Simulation summary

aqueous [Co(CH$_{2}$N$_{5}$)$_{2}$(OH)(H$_{2}$O)]⁻ ion, tetrahedral, quartet, ligand bound by 2 ring N; ligand, in any protonation state: 5-aminotetrazolate by B3LYP-D4/C-PCM with no outer waters → shortest bond length from Co to the ligand's ring N 2.005 Å, longest bond length from Co to the ligand's ring N 2.023 Å, bond length from Co to hydroxide 1.908 Å, bond length from Co to water 2.077 Å